{"formula": "clean Si(001)-2×1 with rebonded SB steps", "case": "reaction Si3H8(g) → SiH(SiH3)2* + H* (dissociative adsorption) at two neighbouring rebonded atoms at a step's foot (bare Si and bare Si), 4.73 nm² cell", "xc": "transition-state theory on r2SCAN+rVV10", "remark": "this method missed its lab check on barriers; other bonds change too; the steps were kept buckled, though a level form with spins is lower in some methods", "log10[k(1000 °C)/s⁻¹], starting from the adsorbed state": 12.2}
{"formula": "antipolar orthorhombic (Pbca) ZrO2 with C on 6.25% of the cation sites", "case": "stress-free, one quasi-random Zr30C2O64 cell", "xc": "DFT-PBEsol", "remark": "not checked against measurements", "minimum pseudocubic lattice parameter [Å]": 5.040, "bpc (apc ≤ bpc ≤ cpc) [Å]": 5.080, "maximum pseudocubic lattice parameter [Å]": 5.236}
{"formula": "perovskite-type SrTiO3 with 1 Mg on the Ti sublattice and 1 vacancy on the O sublattice per 8 formula units", "case": "cell relaxed to zero stress, most favorable configuration found, in space group Pm", "xc": "DFT (LDA)", "remark": "not checked against measurements", "computed bandgap [eV]": 1.78}
{"formula": "clean W(110) compared with amorphous SiO2 with an OH density of 4.1 nm⁻²", "case": "initial uptake of methoxo(methyl)bis(methylcyclopentadienyl)hafnium after the inhibitor (dimethylamino)trimethylsilane (100 Pa; a full layer wherever it stays), P_prec = 10 Pa", "xc": "transition-state theory on optB88-vdW//r2SCAN+rVV10 (no better than guessing on published processes)", "remark": "r2SCAN+rVV10 missed its lab check on sticking probabilities; first steps on ideal surfaces, not a film's selectivity; one patch of a glass that a learned potential made; the reference surface relaxed to a lower form; the slab has a lower form; this approach missed its lab check on selectivity; uptake on SiO2 is rough; uptake on W(110) is rough", "log10 of the uptake rate ratio of W(110) to SiO2 at 150 °C": 24.7, "log10 of the uptake rate ratio of W(110) to SiO2 at 250 °C": 20.1}
{"formula": "aqueous conversion of [In(N2H5)(OH)(H2O)4]³⁺ (octahedral, singlet, ligand bound by 1 amine N, protonated at amine N) to [In(N2H4)(H2O)5]³⁺ (octahedral, singlet, ligand bound by 1 amine N)", "case": "balanced by liquid water; ligand, in any protonation state: hydrazine", "xc": "ωB97M-V/SMD//B3LYP-D4 with 12 explicit outer waters and a learned potential's vibrations", "remark": "not checked against measurements; unsure by about 10 kJ/mol", "standard Gibbs free energy change at 25 °C [kJ/mol]": 19.0}
{"formula": "polar orthorhombic (Pca21) ZrO2 with Ti on 6.25% of the cation sites", "case": "clamped to the polar phase's (001) plane at +3% biaxial strain, in its own lowest orientation, one quasi-random Zr30Ti2O64 cell", "xc": "r2SCAN+rVV10", "remark": "not checked against measurements", "total energy difference with respect to the Pca2_1 ferroelectric film [meV per formula unit]": -19.0}
{"formula": "amorphous Ga-Zn oxide (Ga:Zn = 2:1)", "case": "O atom (neighbours Ga at 1.83 Å (which has 4 O), Ga at 1.86 Å (3 O), Zn at 2.07 Å (4 O); 2.73 Å from the defect) at an O vacancy (charge +1; the missing O was bonded to 3 Ga; nearest metals Ga at 1.6 Å, Ga at 1.9 Å, Ga at 2.2 Å, Zn at 3.4 Å and Ga at 3.5 Å)", "xc": "DFT-r2SCAN", "remark": "a learned potential made the glass; this form is never the stable one in HSE06", "l = 0 component of the spin population in the atom's PAW augmentation sphere [electrons]": 0.004, "p spin population ρp inside the atom's PAW sphere [electrons]": 0.055}
{"formula": "MoF6 on the (110) surface of molybdenum", "xc": "rev-vdW-DF2", "remark": "an adsorbed state has a lower form, perhaps behind a barrier", "change in zero-point vibrational energy (ZPVE) upon adsorption [eV]": -0.03, "q_ads (Bader) [e]": -1.45, "adsorbate-induced work function change, one adsorbate per 1.12 nm² [eV]": 0.84, "harmonic ν_max of the adsorbate [cm⁻¹]": 667}
{"formula": "hydroxylated (-111) surface of monoclinic ZrO2 with 4.5 bridging OH groups per nm²", "case": "surface Zr atom (bonded to 6 O, and to N of the adsorbate; 1.5 Å below the adsorbate-free surface's top heavy atom; one of 2 alike) beside the adsorbed product of the step O-Zr(C5H5)(NMe2)2* + O3 → O-Zr(NMe2)2(C5H5O3)* (earlier: ZrCp(NMe2)3 binds at O-H and loses NMe2 as HNMe2), surface concentration Γ = 0.75 nm⁻²", "xc": "HSE06 ΔSCF on r2SCAN+rVV10 geometries", "remark": "its lab check passed, but had no case like this; its calibration, in a metal, may not carry over; the product may have lower forms; less sure for a transition metal in a compound", "EB(Zr 3d5/2) (adsorbate-free surface E_vac = 0, calibrated to one experimental line) [eV]": 186.04}
{"formula": "reaction Si3H8* → SiH3SiH2SiH2* + H* on Ru/Si-terminated CsCl-type RuSi(110)", "xc": "r2SCAN+rVV10//rev-vdW-DF2", "remark": "the same calculation in rev-vdW-DF2 missed its lab check; the surface itself rearranges; it probably has a faster way to split", "TS energy vs. gas-phase reactant [eV]": -3.46}
{"formula": "titanium trialuminide", "sg": "I4/mmm, #139", "case": "hydrogen interstitial migration, [001] direction, where diffusion is slowest, tunnelling not included", "xc": "r2SCAN+rVV10 + harmonic transition-state theory on rescaled r2SCAN geometries and vibrations", "remark": "not checked against measurements", "log₁₀ D (D in m²/s) at 100 °C": -18.5, "log₁₀ D (D in m²/s) at 400 °C": -12.5, "log₁₀ D (D in m²/s) at 800 °C": -9.8, "diffusion activation energy Q (from the slope of the Arrhenius plot at 400 °C) [eV]": 0.98, "log₁₀[D₀/(m² s⁻¹)] at 400 °C": -5.2}
{"formula": "reaction H2* → 2 H* on Ni/Si-terminated NiSi(111) precovered with 5.2 H per nm²", "case": "cell cross-section 1.16 nm^2", "xc": "r2SCAN+rVV10//rev-vdW-DF2", "remark": "not checked against measurements; the layer rearranges into a higher form than its reference, and a lower one may exist; the search may have missed a lower arrangement of the layer", "ΔEr (each adsorbed species calculated separately) [eV]": 0.06}